Computed values

r²SCAN run on cubic ordered NiGa₀.₇₅Al₀.₂₅ (Im3̄m) finished: magnetization M = 0.00 μB/atom
r²SCAN+rVV10 run on triclinic MoReS₃Cl (P1̄) finished: cell volume per atom = 19.0 Å³ per atom